DFT results

[WC] KMg₂Zn₂AsO₃ (Amm2): calculated band gap = 0.7 eV
[DFT-PBE] GaAl (C2/m), neutral Al vacancy, 36-atom cell: density of states within about 0.4 eV of the Fermi level = 0.392 states/eV per atom
[DFT (r2SCAN)] Sn2SO3 (R-3m), neutral S-on-Sn antisite (6-fold site), 24-atom cell, from the pure elements: defect formation energy = 4.3 eV
[DFT-PBE] Cs₂FI (112̄0) surface (R3̄m), 7.2 Å film: mean distance to the nearest neighbour = 3.147 Å, distance between the film's outermost nuclei = 5.870 Å, shortest distance between two atoms = 2.830 Å
[DFT-PBE] TiTaC₂ (R3̄m), neutral interstitial N (Nᵢ), 28-atom cell, from the pure elements (remark: doubtful: it includes the strain energy of another functional's geometry): defect formation energy = 4.3 eV
[DFT-PBE] In₄GaP₅ (Cm), neutral antisite Ga on the In sublattice (Ga_In) (site 3 of 4), 30-atom cell, from the pure elements (remark: doubtful): defect formation energy = -0.3 eV
[DFT-PBEsol] Ag₂Mg₂CO (R3m), substitutional N impurity at the C site (N_C), under -0.8% of biaxial strain in the (0001) plane (on the ordered crystal's own axes), 1 in 4: density of states within about 0.4 eV of the Fermi level = 0.275 states/eV per atom
[MACE-MPA-0 (machine-learned potential)] Sc₃InN₄ (I4/mmm), neutral vacant N site (Va_N) (next to 2 In and 4 Sc), 32-atom cell, from the pure elements: defect formation energy = 2.0 eV
[MACE-MPA-0 (machine-learned potential)] LaFePtSi₂ (I4̄m2): shear modulus (Hill average) = 68.48 GPa, Young's modulus (Hill average) = 170.8 GPa, elastic constant C11 = 216.5 GPa, elastic constant C12 = 58.62 GPa, elastic constant C13 = 80.01 GPa, elastic constant C33 = 149.4 GPa
[DFT (r2SCAN)] PbSnSeTe (112̄0) surface (R3m), 8.8 Å film: mean distance to the nearest neighbour = 2.853 Å, distance between the film's outermost nuclei = 6.838 Å, shortest distance between two atoms = 2.763 Å
[DFT-PBEsol] B20 cobalt monosilicide (P2₁3): lattice constant a = 4.387 Å [lab value: a = 4.447 Å (FeSi type (B20), X-ray diffraction)]
[PW91] Ge₂Si (P3m1), substitutional Ga impurity at the Si site (Ga_Si) (site 1 of 2), under +4.5% of biaxial strain in the (0001) plane ({111} on the underlying cubic axes), 1 in 8 (remark: doubtful: it includes the strain energy of another functional's geometry): substitution energy = 0.1 eV